crystal, case, functional, remark, result
a-InZnO (In:Zn = 1:1), "In atom (bonded to 4 O; 3.79 Å from the defect) at an O vacancy holding two H (charge +2; as one H on metal and a hydroxyl; the missing O was bonded to 3 In and 1 Zn; nearest metals Zn at 1.8 Å, In at 2.2 Å, In at 2.3 Å, In at 2.8 Å and In at 3.0 Å)", LAK on r²SCAN geometries, "such values missed their lab check, which had only other elements; a learned potential made the glass", quadrupole coupling C_Q of ¹¹⁵In 310 MHz
amorphous InGaZnO_x (In/Ga/Zn molar ratio 3/1/1), "In atom (bonded to 5 O at 2.01 to 2.27 Å), pristine structure from quench run 7", DFT-r2SCAN, "such values missed their lab check, which had only other elements; a learned potential made the glass", quadrupole coupling C_Q of ¹¹⁵In -230 MHz; field-gradient asymmetry η 0.81
amorphous InGaZnO_x (In/Ga/Zn molar ratio 4/1/1), "In atom (neighbours O at 2.08, 2.10, 2.14, 2.17 and 2.21 Å; nearest metal Zn at 3.16 Å; 2.41 Å from the defect) at an O vacancy (charge +2; the missing O was bonded to 2 In and 1 Ga; nearest metals Ga at 2.2 Å, In at 2.3 Å, In at 2.4 Å, Zn at 3.0 Å and In at 3.0 Å)", HSE06 on r²SCAN geometries, "such values missed their lab check, which had only other elements; a learned potential made the glass; includes a lasting rearrangement of the glass", quadrupole coupling C_Q of ¹¹⁵In 269 MHz; field-gradient asymmetry η 0.55
amorphous InGaZnO_x (In/Ga/Zn molar ratio 2/3/1), "In atom (bonded to 6 O at 2.12 to 2.36 Å), pristine structure from quench run 3", DFT-r2SCAN, "such values missed their lab check, which had only other elements; a learned potential made the glass", quadrupole coupling C_Q of ¹¹⁵In 224 MHz; field-gradient asymmetry η 0.24
amorphous In-Zn oxide (In:Zn = 1:3), "In atom (bonded to 5 O and 1 H; to 6 O without the defect; 2.34 Å from the defect) at an O vacancy holding one H (charge +1; as H on metal; the missing O was bonded to 1 In and 3 Zn; nearest metals Zn at 1.8 Å, Zn at 2.0 Å, In at 2.4 Å, Zn at 2.5 Å and Zn at 3.0 Å)", DFT-r2SCAN, "such values missed their lab check, which had only other elements; a learned potential made the glass", quadrupole coupling C_Q of ¹¹⁵In 182 MHz; field-gradient asymmetry η 0.70
amorphous In-Ga-Zn oxide (In:Ga:Zn = 3:2:1), "In atom (bonded to 6 O at 2.09 to 2.36 Å), defect-free, quenched sample 4", HSE06 on r²SCAN geometries, "such values missed their lab check, which had only other elements; a learned potential made the glass", quadrupole coupling C_Q of ¹¹⁵In 333 MHz
a-InGaO (In:Ga = 1:1), "In atom (bonded to 6 O; to 5 O without the defect; 2.74 Å from the defect) at interstitial H (charge +1; as a hydroxyl; nearest metals In at 2.5 Å, Ga at 2.7 Å, In at 2.7 Å, In at 2.8 Å and Ga at 2.9 Å)", HSE06 on r²SCAN geometries, "such values missed their lab check, which had only other elements; a learned potential made the glass", quadrupole coupling C_Q of ¹¹⁵In -394 MHz
amorphous In-Ga-Zn oxide (In:Ga:Zn = 4:2:3), "In atom (neighbours O at 2.06, 2.10, 2.11, 2.11 and 2.28 Å; nearest metal Zn at 2.99 Å; 2.26 Å from the defect) at an O vacancy (charge +2; the missing O was bonded to 4 In; nearest metals In at 2.3 Å, In at 2.5 Å, In at 2.6 Å, Zn at 3.2 Å and In at 3.4 Å)", HSE06 on r²SCAN geometries, "such values missed their lab check, which had only other elements; a learned potential made the glass", quadrupole coupling C_Q of ¹¹⁵In 219 MHz; field-gradient asymmetry η 0.18
amorphous InGaZnO4 (cooled at 270 K/ps), "In atom (bonded to 5 O; 3.90 Å from the defect) at an O vacancy with one H 2.1 Å away (charge -1; as H on metal; the missing O was bonded to 1 Ga and 3 Zn; the metals nearest to the vacant site are Ga at 1.7 Å, Zn at 1.8 Å, Zn at 2.0 Å, Zn at 2.6 Å and Zn at 2.7 Å)", HSE06 on r²SCAN geometries, "such values missed their lab check, which had only other elements; a learned potential made the glass; it may ionize in a larger cell; metals trap two of the electrons, and in HSE06 such forms are almost never as stable as charge +1; includes a lasting rearrangement of the glass; the sign means little, as η is near 1", quadrupole coupling C_Q of ¹¹⁵In -249 MHz
amorphous In-Ga oxide (In:Ga = 3:1), "In atom (bonded to 5 O; 2.03 Å from the defect) at an O vacancy (charge +2; the missing O was bonded to 3 In and 1 Ga; nearest metals In at 2.0 Å, In at 2.0 Å, Ga at 2.2 Å, In at 2.6 Å and Ga at 3.7 Å)", DFT-r2SCAN, "such values missed their lab check, which had only other elements; a learned potential made the glass", quadrupole coupling C_Q of ¹¹⁵In -170 MHz; field-gradient asymmetry η 0.15
amorphous InGaZnO_x (In/Ga/Zn molar ratio 5/1/6), "In atom (bonded to 5 O; to 6 O without the defect; 2.18 Å from the defect) at an O vacancy (charge +2; the missing O was bonded to 2 In and 2 Zn; nearest metals Zn at 2.1 Å, In at 2.2 Å, In at 2.6 Å, Zn at 2.8 Å and Zn at 3.1 Å)", DFT-r2SCAN, "such values missed their lab check, which had only other elements; a learned potential made the glass", quadrupole coupling C_Q of ¹¹⁵In 93 MHz; field-gradient asymmetry η 0.62
a-InZnO (In:Zn = 5:1), "In atom (bonded to 5 O; 3.94 Å from the defect) at an O vacancy (charge +2; the missing O was bonded to 4 In; nearest metals In at 2.1 Å, In at 2.4 Å, In at 2.6 Å, In at 3.1 Å and In at 3.1 Å)", LAK on r²SCAN geometries, "such values missed their lab check, which had only other elements; a learned potential made the glass", quadrupole coupling C_Q of ¹¹⁵In -195 MHz
a-InZnO (In:Zn = 2:1), "In atom (bonded to 6 O; 3.79 Å from the defect) at an O vacancy (charge +2; the missing O was bonded to 3 In; nearest metals In at 2.0 Å, In at 2.5 Å, In at 3.4 Å, In at 3.5 Å and In at 3.7 Å)", DFT-r2SCAN, "such values missed their lab check, which had only other elements; a learned potential made the glass", quadrupole coupling C_Q of ¹¹⁵In -126 MHz; field-gradient asymmetry η 0.54
amorphous InGaZnO_x (In/Ga/Zn molar ratio 10/1/1), "In atom (bonded to 6 O; 2.72 Å from the defect) at interstitial H (charge +1; as a hydroxyl; nearest metals In at 2.4 Å, In at 2.6 Å, In at 2.7 Å, In at 2.8 Å and In at 3.1 Å)", DFT-r2SCAN, "such values missed their lab check, which had only other elements; a learned potential made the glass; the sign means little, as η is near 1", quadrupole coupling C_Q of ¹¹⁵In -251 MHz; field-gradient asymmetry η 0.90
amorphous In-Ga oxide (In:Ga = 2:1), "In atom (bonded to 6 O at 2.13 to 2.46 Å), defect-free, quenched sample 7", DFT-r2SCAN, "such values missed their lab check, which had only other elements; a learned potential made the glass", quadrupole coupling C_Q of ¹¹⁵In 176 MHz; field-gradient asymmetry η 0.21
amorphous InGaZnO_x (In/Ga/Zn molar ratio 3/1/2), "In atom (bonded to 5 O; 3.07 Å from the defect) at an O vacancy holding one H (charge -1; as H on metal; the missing O was bonded to 1 In and 3 Zn; nearest metals Zn at 1.7 Å, Zn at 1.9 Å, In at 2.0 Å, Zn at 2.1 Å and Zn at 3.3 Å)", HSE06 on r²SCAN geometries, "such values missed their lab check, which had only other elements; a learned potential made the glass; it may ionize in a larger cell; metals trap two of the electrons, and in HSE06 such forms are almost never as stable as charge +1", quadrupole coupling C_Q of ¹¹⁵In 159 MHz
a-InZnO (In:Zn = 1:2), "In atom (bonded to 5 O at 2.06 to 2.33 Å), pristine structure from quench run 5", HSE06 on r²SCAN geometries, "such values missed their lab check, which had only other elements; a learned potential made the glass", quadrupole coupling C_Q of ¹¹⁵In -294 MHz
amorphous InGaZnO_x (In/Ga/Zn molar ratio 2/1/3), "In atom (neighbours O at 2.18, 2.20, 2.21, 2.23 and 2.33 Å; H at 1.89 Å; nearest metal Zn at 2.99 Å; 1.89 Å from the defect) at an O vacancy holding one H (charge +1; as H on metal; the missing O was bonded to 3 In; nearest metals In at 2.1 Å, In at 2.2 Å, In at 2.6 Å, Ga at 2.7 Å and Ga at 3.2 Å)", DFT-r2SCAN, "such values missed their lab check, which had only other elements; a learned potential made the glass", quadrupole coupling C_Q of ¹¹⁵In 156 MHz; field-gradient asymmetry η 0.61
amorphous InGaZnO_x (In/Ga/Zn molar ratio 2/1/2), "In atom (with a share of the trapped electrons; neighbours O at 2.14, 2.20 and 2.27 Å; nearest metal In at 2.84 Å; 3.62 Å from the defect) at interstitial H (charge -1; as a hydroxyl; nearest metals Zn at 2.5 Å, In at 2.7 Å, In at 2.8 Å, In at 3.0 Å and Zn at 3.1 Å)", HSE06 on r²SCAN geometries, "such values missed their lab check, which had only other elements; a learned potential made the glass; metals trap two of the electrons, and in HSE06 such forms are almost never as stable as charge +1; includes a lasting rearrangement of the glass", quadrupole coupling C_Q of ¹¹⁵In -326 MHz; field-gradient asymmetry η 0.65
amorphous InGaZnO_x (In/Ga/Zn molar ratio 1/2/1), "In atom (neighbours O at 2.08, 2.16, 2.21, 2.25 and 2.33 Å; nearest metal Zn at 2.99 Å; 2.83 Å from the defect) at interstitial H (charge +1; as a hydroxyl; nearest metals Ga at 2.5 Å, Zn at 2.5 Å, Zn at 2.6 Å, In at 2.8 Å and Ga at 3.0 Å)", LAK on r²SCAN geometries, "such values missed their lab check, which had only other elements; a learned potential made the glass", quadrupole coupling C_Q of ¹¹⁵In -229 MHz; field-gradient asymmetry η 0.19
non-crystalline In2O3, "In atom (bonded to 6 O at 2.11 to 2.32 Å), pristine structure from quench run 7", HSE06 on r²SCAN geometries, "such values missed their lab check, which had only other elements; a learned potential made the glass; the sign means little, as η is near 1", quadrupole coupling C_Q of ¹¹⁵In -207 MHz
amorphous InGaZnO_x (In/Ga/Zn molar ratio 1/3/2), "In atom (bonded to 5 O; 3.84 Å from the defect) at interstitial H (charge -1; as a hydroxyl; nearest metals Zn at 2.7 Å, Ga at 2.7 Å, Ga at 2.9 Å, In at 2.9 Å and Ga at 3.2 Å)", LAK on r²SCAN geometries, "such values missed their lab check, which had only other elements; a learned potential made the glass; metals trap two of the electrons, and in HSE06 such forms are almost never as stable as charge +1", quadrupole coupling C_Q of ¹¹⁵In 230 MHz
a-InGaO (In:Ga = 1:5), "In atom (bonded to 5 O at 2.11 to 2.20 Å), pristine structure from quench run 7", HSE06 on r²SCAN geometries, "such values missed their lab check, which had only other elements; a learned potential made the glass", quadrupole coupling C_Q of ¹¹⁵In 143 MHz
amorphous InGaZnO_x (In/Ga/Zn molar ratio 1/1/2), "In atom (with a share of the trapped electrons; neighbours O at 2.15, 2.24, 2.25 and 2.37 Å; nearest metal Ga at 2.76 Å; 2.87 Å from the defect) at interstitial H (charge -1; as a hydroxyl; nearest metals Zn at 2.4 Å, In at 2.6 Å, In at 2.7 Å, Ga at 2.9 Å and Zn at 2.9 Å)", DFT-r2SCAN, "such values missed their lab check, which had only other elements; a learned potential made the glass; it may ionize in a larger cell; metals trap two of the electrons, and in HSE06 such forms are almost never as stable as charge +1; includes a lasting rearrangement of the glass; the sign means little, as η is near 1", quadrupole coupling C_Q of ¹¹⁵In -211 MHz; field-gradient asymmetry η 0.90